DFT results

* Na₆WP₄ (P6₃mc): r2SCAN ΔHf -0.55 eV/atom
* TlLuTe₂ (R3̄m): r²SCAN+rVV10 ΔHf -1.15 eV/atom
* monazite-type CaSeO₄: r2SCAN ΔHf -1.81 eV/atom [measured: CaSeO4 (phase not stated): formation enthalpy -265.25 kcal/mol (298 K)]
* zeta-Mn₂N (Pbcn): r2SCAN ΔHf -0.46 eV/atom
* Hg3CdTe4 (P-43m): r²SCAN+rVV10 ΔHf -0.25 eV/atom
* LiAsF₆·H₂O (Imma): r2SCAN ΔHf -2.17 eV/atom
* Sc₂TiN₃ (I4/mmm): r2SCAN ΔHf -2.08 eV/atom
* SrIrP (P213): r2SCAN ΔHf -1.13 eV/atom